intermetallic MnCoPt₂Ni₂ (110) (space group P2/m), 13.7 Å thick film / SevenNet-0 (machine-learned potential) / surface energy: 1.58 J/m2
pentatantalum trisilicide (space group Fmmm), point defect In_Si (10-fold site), on 1 of 12 sublattice sites / PET-OMAD-S (machine-learned potential) / substitution energy: 2.17 eV
intermetallic Ta₄W (100) (space group I4/m), 7.3 Å thick film / LDA / calculated band gap: 0.00 eV
Cd₂S₂Se₃Zn₃ (space group Imm2), point defect Sb_Zn (next to 2 S and 2 Se), on 1 of 9 sublattice sites / r²SCAN / lattice constant a: 4.151 Å / lattice constant b: 4.029 Å / lattice constant c: 29.13 Å / mean distance from the doped site to its 4 nearest neighbours: 2.786 Å / change in volume per atom: 2.981 %
intermetallic Pd₃Au₄Cu (space group C2/m) / r²SCAN / shortest distance between two atoms: 2.750 Å
ordered Ba₀.₈Ca₀.₂Te (11-20) (space group R-3m), 7.2 Å thick film / MS0 / electron affinity: 2.42 eV
ordered Sn₀.₁Ge₀.₂Si₀.₇ (space group P1), neutral point defect V_Si (site 6 of 7), vs. pure elements, 30 atoms/cell / MS0 (remark: doubtful: it includes the strain energy of another functional's geometry) / formation energy: 2.68 eV
uranium molybdenum carbide (UMoC₂) (space group Pnma), (001) surface, 5.5 Å thick film / r²SCAN / density of states within about 0.2 eV of the Fermi level: 1.016 states/eV per atom